DFT results

We ran PBEsol on HSE06 geometries on the O self-interstitial neighboring substitutional Hf on the Zr site in m-ZrO2 (charge +1, spin 1/2, about C1 symmetry) (remark: this charge is never the stable one) and found that its integrated spin density summed over all Hf sites is 0.00 electrons, its integrated spin density summed over all O sites is 1.01 electrons and its integrated spin density summed over all Zr sites is -0.01 electrons.
We ran DD-PBE0 on HSE06 geometries on substitutional Lu on the Hf site in HfO2 (space group Pca21) (charge +1, spin 1, about C1 symmetry) (remark: a lower, rearranged state exists; the electron may be partly the host's own) and found that its integrated spin density summed over all Hf sites is -0.07 electrons, its integrated spin density summed over all Lu sites is 0.01 electrons and its integrated spin density summed over all O sites is 2.07 electrons.
We ran HSE06 on La on Hf's site next to La on Zr's site in HfZrO4 (space group Pc) (polar orthorhombic phase, Hf and Zr in alternate (001) planes, charge -1, spin 1/2, about C1 symmetry) (remark: this charge is never the stable one; the defect's images may have set the spin's place) and found that its integrated spin density summed over all Hf sites is -0.03 electrons, its integrated spin density summed over all La sites is 0.01 electrons, its integrated spin density summed over all O sites is 1.03 electrons and its integrated spin density summed over all Zr sites is -0.01 electrons.